Computed values

| crystal | symmetry | system | method | remark | result |
|---|---|---|---|---|---|
| SiBrI₃ on the Si-terminated (110) surface of Mo₃Si | - | - | rev-vdW-DF2 | this method missed its lab check on binding energies | free energy of adsorption with harmonic vibrational contributions at 200 °C and 10 Pa -1.11 eV; free energy of adsorption with harmonic vibrational contributions at 300 °C and 10 Pa -0.83 eV; free energy of adsorption with harmonic vibrational contributions at 400 °C and 10 Pa -0.56 eV |
| isolated neutral Nb–Ag atom pair | - | lowest electronic state found, head-on collision, vs. center-of-mass energy | scalar-relativistic MP2 | not checked against measurements | r_min at 1 eV 2.024 Å; r_min at 3 eV 1.888 Å; r_min at 10 eV 1.664 Å; r_min at 30 eV 1.424 Å; r_min at 100 eV 1.153 Å; r_min at 300 eV 0.920 Å |
| hydrogenated amorphous silicon nitride (SiN:H) with 20% H (modelled as Si44N62H26) | - | reaction Si-H + HBr → Si-Br + H2 of one molecule with one Si-H bond, at one 1.48 Å bond picked for a low transition state, with the attacked Si bonded to H at 1.48, N at 1.72, N at 1.73 and N at 1.75 Å, and the leaving H to 1 Si, with the molecule beside it, before it reacts | r²SCAN+rVV10 | the glass is a bond-switching model | Bader charge on the attacked Si atom 3.00 e; QTAIM charge of the leaving H atom -0.67 e; Bader charge of the molecule-derived Br -0.29 e; AIM charge on the hydrogen atom being transferred 0.23 e |
| a free-standing (101) film of 4 cation layers cut from anatase (I41/amd) TiO2 | - | 2×1 cell, with 1 NH3 taken up on each face per 39 Å² cell | PBEsol on r²SCAN+rVV10 geometries | not checked against measurements; these methods wrongly put other TiO2 phases below rutile | excess energy over bulk rutile (space group P42/mnm) and isolated NH₃ at 0 K -13.0 meV per cation; E_bulk(parent crystal) − E_bulk(rutile, P42/mnm) -63.4 meV per cation |
| silicon nitride cluster model Si(NH₂)₂F-N(SiH₃)₂ in the second intermediate state of its H₃PO₄-facilitated Si–N hydrolysis in water | - | 3 further explicit waters, etchant at 1 mol/L, associative path; at this point: adduct | ωB97M-V/SMD//B3LYP-D4 | - | Wiberg index of the scissile Si–N bond to the leaving group 0.73; IAO-derived charge of the silicon center 1.81 e; IAO charge q(N) of the leaving atom -1.33 e; Wiberg bond index of the newly formed Si–O bond 0.68 |
| W(110) (clean surface) | - | reaction Hf(OiPr)4 → Hf(OiPr)3* + OiPr* (Hf(OiPr)4 = tetraisopropoxohafnium) at a full inhibitor layer of acetic acid (bound by AcOH → C2H3O2* + ½ H2; 7.4 per nm²), supercell area 1.48 nm², p_gas = 10 Pa | transition-state theory on rev-vdW-DF2//r²SCAN+rVV10 | not checked against measurements; from a constrained structure, not a true saddle; with estimated vibrations | log10 k_fwd (k_fwd in s⁻¹, adsorbed reactant) at 250 °C -75.7 |
| Si(100)-p(2×2) (clean, buckled dimers) | - | C atom (bonded to 3 C) of intact adsorbed Pt(MeCp)Me3, surface coverage 0.85 nm⁻² | r²SCAN ΔSCF on r²SCAN+rVV10 geometries | not checked against measurements; partly dissociated, with a bond stretched by over 18%; at best metastable, as a reacted form is lower; less sure, as electrons probably drifted into a level that the hole pulls down | core-level C 1s binding-energy shift (relative to C bonded to 3 C and Pt in gaseous Pt(MeCp)Me3) -1.02 eV; final-state (screening) part of the C 1s shift (relative to C bonded to 3 C and Pt in gaseous Pt(MeCp)Me3) -1.31 eV |
| gas-phase reaction CoCp(CO) + HOSiH2OSiH2OH → CoH(OSiH2OSiH2OH)Cp(CO) | - | second reactant: a molecular model of a pair of neighbouring silanols; surface modeled: silica | transition-state theory with Eckart tunneling on PBE0-D3(BJ)//ωB97X-D3(BJ) | not checked against measurements; a proton relay through the neighboring OH wasn't searched, and can be far lower; needs a change of spin, so may be far slower | log10 k (k in cm³ molecule⁻¹ s⁻¹, 100 °C, singlet path, high-pressure limit) -29.2; log10 k (k in cm³ molecule⁻¹ s⁻¹, 200 °C, singlet path, high-pressure limit) -26.7; log10 k (k in cm³ molecule⁻¹ s⁻¹, 300 °C, singlet path, high-pressure limit) -25.1; log10 k (k in cm³ molecule⁻¹ s⁻¹, 400 °C, singlet path, high-pressure limit) -23.9 |
| Rh in place of one Si atom 0.5 Å below the Si-terminated tetragonal MoSi2(112) surface | - | - | rev-vdW-DF2 | metastable, as a structure with a displaced host atom lies lower | height of Rh relative to the top atomic plane of the clean surface -0.12 Å; off-centre displacement of the rhodium atom 0.36 Å; nearest-neighbor Rh–Si distance 2.34 Å; nearest-neighbor Rh–Mo distance 2.76 Å; Bader charge of the rhodium atom -0.79 e; maximum host-atom displacement 0.54 Å |
| nickel monoaluminide (NiAl) | Pm3̄m | interstitial O diffusion | r²SCAN + harmonic transition-state theory | not checked against measurements; rough, as the barrier is comparable to kT; most of the impurity would be trapped at vacancies, so a measured diffusivity would be lower | log10 of the diffusion coefficient in m²/s at 100 °C -8.5; log10 of the diffusion coefficient in m²/s at 400 °C -8.4; log10 of the diffusion coefficient in m²/s at 800 °C -8.3; Arrhenius activation energy Ea of diffusion at 400 °C 0.02 eV; log₁₀ of the diffusivity prefactor in m²/s at 400 °C -8.2 |
| surface reaction SiCl₃_ads → SiCl₂_ads + Cl_ads on single-crystal Co(0001) | - | - | r²SCAN+rVV10//rev-vdW-DF2 | not checked against measurements | ΔE_rxn (species adsorbed separately) -0.63 eV |
| an O vacancy with added S near the interface of amorphous HfO2 on amorphous In3GaZn2O8 | - | 0.1 Å into the amorphous HfO2 from interface 1 | HSE | one site in one model | spin-only total magnetic moment of the supercell, charge state +4 0.00 μ_B; closest-neighbor bond length of the S atom, to O, charge state +4 1.575 Å; q_IAO(S), charge state +4 0.83 e |
| Zr-doped wurtzite AlN with Zr on 6.25% of cation sites and charge-compensating vacancies on 2.08% of cation sites | - | zero pressure, one Al₄₄Zr₃N₄₈ SQS | LDA | not checked against measurements | unit-cell dimension a 3.134 Å; unit-cell dimension along the c axis 4.920 Å |
| hydrolytic cleavage of the silicon–oxygen bond of the SiO₂ model compound SiF₃-OSi(OH)₂F by H2O in an aqueous medium | - | microsolvated by 3 additional waters, in pure water, associative channel, not the lowest located | r²SCAN-D4/SMD//B3LYP-D4 | this method missed its lab check | maximum Gibbs energy rise from the reactants or any minimum to a later transition state at 25 °C 24.4 kJ/mol |
| cristobalite-like GeSe2 | I-42d | Ga on Ge's site, with the pure elements as reservoirs | HSE | not checked against measurements | formation energy (EF = Eg/2) -0.71 eV; lowest-formation-energy charge state at midgap -1 e; defect formation energy of the +1 charge state for EF at the valence band edge -0.20 eV; defect formation energy of the -1 charge state for EF at the valence band edge 0.53 eV |
| amorphous In-Ga-Zn-O (In:Ga:Zn = 4:2:3) | - | O atom (bonded to 2 In and 2 Zn; 3.49 Å from the defect) at interstitial H (charge +1; as a hydroxyl; nearest metals Zn at 2.5 Å, In at 2.6 Å, Ga at 2.6 Å, In at 3.3 Å and Ga at 3.4 Å) | HSE06 on r²SCAN geometries | such values missed their lab check; a learned potential made the glass; includes a lasting rearrangement of the glass | ¹⁷O QCC (C_Q) 1.45 MHz |